Within r2SCAN+rVV10, an O atom (in C6H14O3V; bonded to C and V; one of 2 alike) of the adsorbed product of the step O-H* + VO(OiPr)3 → O-VO(OiPr)2* + iPrOH on α-cristobalite SiO$_2$(101) slab with single (Q3) silanols at a coverage of 4.9 nm⁻² (adsorbate coverage of 0.61 per nm²) (remark: the product may have lower forms) is found to have a d_O-C of 1.44 Å, a d_O-V of 1.74 Å and a vertical position with respect to the top non-H surface atom prior to adsorption of 2.2 Å.

An O atom (in a molecule with no bond to the surface; bonded to C; accepting an H bond from O) of intact adsorbed acetic acid on silicon (100) surface (2×1) whose dimers each carry one hydrogen atom and one OH group, with all the groups on the same side of the row (adsorbate coverage of 0.85 per nm²) was studied in r2SCAN+rVV10 (remark: at best metastable, as a reacted form is lower), where its d_O-C equals 1.22 Å, its H···A distance as acceptor A in O–H···A equals 1.73 Å and its vertical position with respect to the top non-H surface atom prior to adsorption equals 0.4 Å.